Formula & Space group & System & Functional & Remark & Result \\
\hline
elemental silicon & No. 227 & interstitial tungsten atom at a 90° Shockley partial dislocation, Burgers vector 1/6⟨112⟩, line along ⟨110⟩, glide plane (111), core structure: glide set, with the double-period reconstruction, one defect per 15.4 Å of line & HSE06 on r2SCAN geometries & not checked against measurements & most stable charge state (at the core, Fermi level at mid-gap) 0.00 e; most stable charge state (in the bulk, Fermi level at mid-gap) 0.00 e; transition level above the bulk valence band (+1/0, at the core) 0.33 eV; transition level above the bulk valence band (+1/0, in the bulk) 0.37 eV \\
zinc interstitial in amorphous Si3N4 & - & Fermi level at mid-gap & r2SCAN+rVV10 on r2SCAN geometries & not checked against measurements; a learned potential made the glass; no lower charge was tried; the guest binds to a flaw of the glass in some cells & most stable charge state 0.00 e \\